Computed values

the monoclinic BiSbO$_4$(100) surface [P2$_1$/c] was studied in r²SCAN+rVV10, where its surface energy equals 0.66 J/m2.